HSE predicts that CuBrCl (space group Cmc21) has a calculated E_gap of 2.40 eV. r²SCAN predicts that orthorhombic Ca₂AlSi (space group Amm2) has a calculated E_gap of 0.00 eV.